Calculations on a regular C-C bond near the interface of SiO2 on the polar faces of 4H-SiC (model 4) (1.1 Å into the 4H-SiC from interface 1, the Si face, (0001), of 4H-SiC against SiO2, at a site bonded to 1 C + 3 Si) with HSE06 hybrid DFT (remark: one site in one model; a metastable level; the defect moves or rebonds away from this site; this method missed its lab check) yield an E(+2/+1) − EV in terms of the 4H-SiC valence band edge of 1.08 eV, an E_CBM − ε(+2/+1) in 4H-SiC of 2.06 eV, a +2/+1 CTL referenced to the VBM of amorphous SiO2 of 3.60 eV and a thermodynamic transition level (+2/+1), energy below the conduction band minimum of amorphous SiO2 of 3.88 eV.
With TASK, we obtain for an interface-adjacent O vacancy in the Al2O3/4H-SiC(0001) heterostructure (amorphous Al2O3 on 4H-SiC(0001) (Si face), interface no. 1, 2.9 Å from the interface into the Al2O3, site with 3 Al nearest neighbours) (remark: one site in one model; a metastable level in HSE06; the same calculation in HSE06 missed its lab check) an E(+1/0) − EV in terms of the 4H-SiC valence band edge of 0.55 eV.